First-principles data

Within DFT (r2SCAN), an antimony-for-tellurium substitution (site 1 of 2) in monoclinic ordered LiInS0.5Te1.5 [C2, no. 5] (substituted fraction x = 1/12) is found to have a net spin moment of the cell of 1 μB and a largest spin moment on one atom of 0.403 μB.
Within DFT (r2SCAN), a neutral Ge-on-Nb antisite in Nb2Mn3Ge [R-3m] (24-atom cell) (remark: doubtful) is found to have a net spin moment of the cell of 21.75 μB.
An oxygen-for-fluorine substitution in trigonal lithium hexafluorotitanate [P-31m, no. 162] (x_O = 16.7%) was studied in DFT-PBEsol, where its net spin moment of the cell equals 1 μB and its largest spin moment on one atom equals 0.784 μB.
Within DFT (r2SCAN), a gallium-for-mercury substitution in tetragonal ordered Mg0.5Hg0.25Zn0.25Te [P-4m2, no. 115] (substituted fraction x = 1/4) (remark: doubtful) is found to have a net spin moment of the cell of 0.250 μB and a largest spin moment on one atom of 0.055 μB.
Within DFT (r2SCAN), a hydrogen-for-oxygen substitution (5-fold site) in rhombohedral barium orthovanadate [R-3m, no. 166] (substituted fraction x = 1/16) is found to have a net spin moment of the cell of 1 μB and a largest spin moment on one atom of 0.665 μB.
A phosphorus-for-oxygen substitution in rutile tin dioxide (x_P = 12.5%) was studied in DFT-PBEsol, where its net spin moment of the cell equals 0.984 μB and its largest spin moment on one atom equals 0.515 μB.
Within DFT (r2SCAN), the neutral antimony vacancy (site 1 of 5) in monoclinic Ga2Al4AsSb5 [C2, no. 5] (36-atom supercell) (remark: doubtful: the moment doesn't fit the electron count, so bands are partly filled on this k-mesh) is found to have a net spin moment of the cell of 0.833 μB and a largest spin moment on one atom of 0.100 μB.
The neutral gallium vacancy in cubic calcium gallate [Fd-3m, no. 227] (28-atom supercell) was studied in DFT-PBEsol, where its net spin moment of the cell equals 3 μB and its largest spin moment on one atom equals 0.404 μB.
An yttrium-for-calcium substitution in cubic calcium metasilicate perovskite (x_Y = 12.5%) was studied in DFT (r2SCAN) (remark: doubtful), where its net spin moment of the cell equals 0.105 μB and its largest spin moment on one atom equals 0.025 μB.
A ruthenium-for-germanium substitution in magnesium metagermanate ilmenite (x_Ru = 12.5%) was studied in DFT-PBEsol, where its net spin moment of the cell equals 1.999 μB and its largest spin moment on one atom equals 1.445 μB.
The neutral fluorine vacancy (3-fold site) in orthorhombic CaAg2GeF8 [Cmmm, no. 65] (24-atom supercell) was studied in MS2, where its net spin moment of the cell equals 0.926 μB and its largest spin moment on one atom equals 0.180 μB.
A germanium-for-boron substitution (site 2 of 2) in monoclinic boron disulfide [P21/c, no. 14] (substituted fraction x = 1/8) was studied in r2SCAN+D3(BJ), where its net spin moment of the cell equals 1 μB and its largest spin moment on one atom equals 0.099 μB.